DFT results

Calculations on Ti(Hf) (next to 1 C and 5 N) in tetragonal Hf₂ZrCN₂ (space group I4mm) (10% Ti) with TPSS yield a DOS within ~0.4 eV of EF of 0.249 states/eV per atom.